Calculations on Bi<sub>4</sub>GaIn<sub>6</sub> (P-6m2) with r2SCAN+rVV10 yield a states at the Fermi level per eV per atom of its element (In 5s) of 0.12, a states at the Fermi level per eV per atom of its element (In 5p) of 0.27, a states at the Fermi level per eV per atom of its element (Ga 4s) of 0.047, a states at the Fermi level per eV per atom of its element (Ga 4p) of 0.33, a states at the Fermi level per eV per atom of its element (Bi 6s) of 0.033 and a states at the Fermi level per eV per atom of its element (Bi 6p) of 0.45.
Calculations on MoNb<sub>15</sub> (Cmmm) with r²SCAN yield a states at the Fermi level per eV per atom of its element (Nb 4d) of 1.14 and a states at the Fermi level per eV per atom of its element (Mo 4d) of 0.76.
With r²SCAN, we obtain for Ir<sub>2</sub>Ta<sub>5</sub>Ti (P-4m2) a states at the Fermi level per eV per atom of its element (Ti 3d) of 0.64, a states at the Fermi level per eV per atom of its element (Ta 5d) of 0.45 and a states at the Fermi level per eV per atom of its element (Ir 5d) of 0.30.
With r²SCAN, we obtain for Ga<sub>2</sub>MgRu<sub>4</sub>Sc (P4/mmm) a states at the Fermi level per eV per atom of its element (Sc 3d) of 0.39, a states at the Fermi level per eV per atom of its element (Ru 4d) of 1.48, a states at the Fermi level per eV per atom of its element (Ga 4s) of 0.11 and a states at the Fermi level per eV per atom of its element (Ga 4p) of 0.30.
With r²SCAN, we obtain for AuMg<sub>2</sub>SnSr (I4mm) a states at the Fermi level per eV per atom of its element (Sr 4d) of 0.56, a states at the Fermi level per eV per atom of its element (Au 5d) of 0.050, a states at the Fermi level per eV per atom of its element (Sn 5s) of 0.025 and a states at the Fermi level per eV per atom of its element (Sn 5p) of 0.55.
Calculations on CaPd<sub>5</sub>Sn<sub>3</sub> (Cmcm) with r²SCAN yield a states at the Fermi level per eV per atom of its element (Ca 3d) of 0.29, a states at the Fermi level per eV per atom of its element (Pd 4d) of 0.23, a states at the Fermi level per eV per atom of its element (Sn 5s) of 0.056 and a states at the Fermi level per eV per atom of its element (Sn 5p) of 0.54.
Calculations on ordered AgTe<sub>0.2</sub>Se<sub>0.8</sub> (P-1) with r²SCAN yield a states at the Fermi level per eV per atom of its element (Ag 4d) of 0.016, a states at the Fermi level per eV per atom of its element (Te 5s) of 0.005, a states at the Fermi level per eV per atom of its element (Te 5p) of 0.45 and a states at the Fermi level per eV per atom of its element (Se 4p) of 0.11.
Calculations on Gd<sub>5</sub>P<sub>12</sub>Ru<sub>19</sub> (P-62m) with r²SCAN yield a states at the Fermi level per eV per atom of its element (Gd 5d) of 0.36, a states at the Fermi level per eV per atom of its element (Gd 4f) of 0.030, a states at the Fermi level per eV per atom of its element (Ru 4d) of 0.58 and a states at the Fermi level per eV per atom of its element (P 3p) of 0.12.